Computed values

Crystal & Symmetry & Case & Functional & Remark & Result \\
\hline
amorphous InGaZnO_x (In/Ga/Zn molar ratio 3/2/1) & - & O atom (bonded to 3 In and 1 Ga; 2.78 Å from the defect) at interstitial H (charge -1; as H on metal; nearest metals In at 1.9 Å, In at 2.2 Å, In at 2.7 Å, In at 2.8 Å and Ga at 2.9 Å) & DFT-r2SCAN & such values missed their lab check; a learned potential made the glass; usually not the lowest form at this charge & quadrupole coupling C_Q of ¹⁷O -3.11 MHz; field-gradient asymmetry η 0.56 \\
interstitial Sn in p-OSG (SiCOH), CH3/Si = 2/3 & - & charge state q = +2, electron chemical potential at midgap, average over the cells' most stable sites & r²SCAN+rVV10 on r²SCAN geometries & not checked against measurements; the glass is a bond-switching model & solution energy (against bulk Sn) 3.83 eV; solution energy (against a free Sn atom) 0.44 eV \\
α-cristobalite SiO$_2$(101) slab bearing 4.9 single silanols (≡Si-OH) per square nanometer of surface & - & band of the Si-O stretch of O bonded to Hf and Si (mixed with the Hf-O stretch of O bonded to Hf and Si; one mode per cell) at the reacting site before the step O-Hf(OMe)3* + H2S → O-Hf(OMe)2(SH)* + MeOH (earlier: Hf(OMe)4 monomer binds at O-H and loses OMe as MeOH), 1.6 nm² surface cell & r²SCAN+rVV10 & - & mean length of the stretching bonds 1.603 Å; Cartesian force constant between the bond's two atoms (along the bond) 27.4 eV/Å²; share of the named motion in the band 52 % \\
the transition state in the aqueous cleavage of the Hf-N bond of HfF3-NHHf(OH)3 (a cluster model of the oxidised surface of a nitride of Hf) by acid hydrolysis with H3O⁺ & - & 3 further explicit waters, etchant at 1 mol/L, hydrolysis; at this point: Hf-N breaks & B3LYP-D4/C-PCM & - & Hf-N distance (bond to the leaving group) 3.497 Å; magnitude of the imaginary frequency 85 cm-1 \\
amorphous In-Ga-Zn oxide (In:Ga:Zn = 1:4:1) & - & O atom (bonded to 3 Ga; 3.75 Å from the defect) at interstitial H (charge -1; as H on metal; nearest metals Ga at 1.7 Å, Zn at 1.8 Å, Ga at 2.8 Å, Ga at 3.0 Å and Ga at 3.1 Å) & DFT-r2SCAN & not checked against measurements; a learned potential made the glass; usually not the lowest form at this charge; without the cell's charged background, about 0.2 eV higher per unit of positive charge; with the core hole its sign may differ & initial-state O 1s binding-energy shift (relative to its element's mean in the defect-free film) 0.24 eV; initial-state O 1s binding-energy shift (relative to the same atom without the defect) -0.05 eV \\
excess carbon atom in a-TiN & - & one cell, lowest-energy site, 5 × Ti at 2.00, 2.11, 2.12, 2.16, 2.51 Å & DFT-r2SCAN & a most stable site has a host atom moved to another place, and a lower one may have been missed; a learned potential made the glass & vibrational frequency of C in the fixed host (lowest of three modes) 326 cm⁻¹; vibrational frequency of C in the fixed host (middle of three modes) 542 cm⁻¹; vibrational frequency of C in the fixed host (highest of three modes) 677 cm⁻¹ \\
CdTe (cadmium telluride) & - & ($\mathrm{V_{Te}}$ + $\mathrm{V_{Te}}$) complex, charge 0, atom: Cd with 3 Te at 2.77 Å, 3.4 Å from the defect & PBEsol ΔSCF on r²SCAN geometries & such values missed their lab check, which had only other elements & core-level Cd 3d binding-energy shift (relative to the perfect crystal) 0.39 eV \\
Zn-Zr co-doped h-BN-like Al$_{0.75}$Sc$_{0.25}$N (2.08% Zn, 2.08% Zr of cation sites), constrained to be planar & - & zero pressure, one Al$_{34}$Sc$_{12}$ZrZnN$_{48}$ SQS & DFT-r2SCAN & not checked against measurements & energy relative to the wurtzite phase 122.8 meV per formula unit \\
TaC & Fm-3m & free-standing 2.9 nm thick (100) film, 13 atomic layers, 300 K, current along [001] & PBEsol + non-self-consistent spin-orbit coupling on rescaled r²SCAN geometries & not checked against measurements & ballistic conductance per width (Fermi level shifted by -0.2 eV) 30.5 G₀/nm; ballistic conductance per width (Fermi level shifted by -0.1 eV) 31.8 G₀/nm; ballistic conductance per width (Fermi level shifted by +0.1 eV) 35.9 G₀/nm; ballistic conductance per width (Fermi level shifted by +0.2 eV) 37.1 G₀/nm \\
zinc-blende AlAs & F-43m & Zn on Al's site, in its lowest form at each charge & DFT-r2SCAN & not checked against measurements & isotropic principal value of the elastic dipole (positive if it expands the crystal) (charge -1, Fermi level at the valence band top) 0.0 eV \\
diamond-cubic Ge & Fd-3m & vacancy of Ge next to a vacancy of Ge, net spin 2 μB at charge -2 and 1 μB at charge -3 & HISS & the spin is unsure; a lower electronic state was found; such values missed their lab check & relaxation energy (charge -2, from the geometry of charge -3) 0.05 eV; Huang Rhys factor (charge -2, from the geometry of charge -3) 5.5; effective phonon energy (charge -2, along the -2/-3 configuration coordinate) 9 meV; relaxation energy (charge -3, from the geometry of charge -2) 0.17 eV; Huang Rhys factor (charge -3, from the geometry of charge -2) 15; effective phonon energy (charge -3, along the -2/-3 configuration coordinate) 11 meV \\
CH$_2$CNH* on Al/Cu-terminated η2-CuAl(001), Miller indices in the b < c < a setting & - & - & optB88-vdW//rev-vdW-DF2 & the same calculation in rev-vdW-DF2 missed its lab check on binding energies & harmonic free energy of adsorption at 10 Pa (200 °C) -1.48 eV; harmonic free energy of adsorption at 10 Pa (300 °C) -1.19 eV; harmonic free energy of adsorption at 10 Pa (400 °C) -0.90 eV \\